Computed values

When rhombohedral Au3Pt2 (R-3m) (+2% biaxial strain parallel to (0001)) is calculated with r2SCAN meta-GGA, the atomic volume is 17 Å3/atom. When SrMgZn2 (R-3m) is calculated with r2SCAN+SOC, the atomic volume is 25 Å3/atom.